p(2×2)-O/Ir(111) (0.25 ML, fcc hollow), surface Ir atom (bonded to 9 Ir, and to Co of the adsorbate; 1.2 Å below the adsorbate-free surface's top heavy atom; one of 2 alike) beside reacted dicobalt hexacarbonyl tert-butylacetylene (split into C10H10Co2O4 (on Ir), CO (on Ir and O) and CO2 (with O from the slab, with no bond to the surface)), adsorption density 0.98 nm⁻² | RPBE ΔSCF on r²SCAN+rVV10 geometries (remark: its lab check passed, but had no case like this; other products may be lower) | core-level Ir 4f7/2 binding energy (from the Fermi level, calibrated to one measured line): 60.35 eV | core-level Ir 4f7/2 binding-energy shift (relative to the substrate's own line): -0.46 eV